* the reaction NiCp2* → Ni(Cp)* + (Cp)* on Ni/Si-terminated NiSi(111) precovered with 2.6 N(CH3)2 per nm², 1.54 nm² cell: harmonic transition-state theory on optB88-vdW//rev-vdW-DF2 (remark: the same calculation in rev-vdW-DF2 missed its lab check on clean surfaces' barriers; any barrier to entering the layer is left out; only an estimate, as no saddle converged; may be too fast, as any rise to the separated fragments isn't counted) log10 of the reactive sticking coefficient at 300 °C, neglecting site blocking by the layer -6.2
* the reaction CH3CH2I* → CH3CHI* + H* on Mo(110) precovered with 2.3 (EtCp) per nm², 1.75 nm² cell: harmonic transition-state theory on r2SCAN+rVV10//rev-vdW-DF2 (remark: the same calculation in rev-vdW-DF2 missed its lab check on clean surfaces' barriers; any barrier to entering the layer is left out; may be too fast, as any rise to the separated fragments isn't counted; a reactant or product has no intact minimum; further bonds break past the saddle) log10 of the reactive sticking coefficient at 300 °C, neglecting site blocking by the layer -4.3